{"formula": "monoclinic B2PbSSe3", "sg": "C2", "xc": "SCAN", "remark": "doubtful: it includes the strain energy of another functional's geometry", "energy of mixing from PbB2Se4 and PbB2S4 in the I422 structure [meV/atom]": 2.957}